With hybrid DFT (HSE06), we obtain for the selenium–nitrogen complex (Se_S–N_S) in molybdenite (MoS2) (P63/mmc) (2H, lattice fixed at experiment, q = 0, C1) an average N–Mo bond length over 3 bonds to the defect N of 1.994 Å.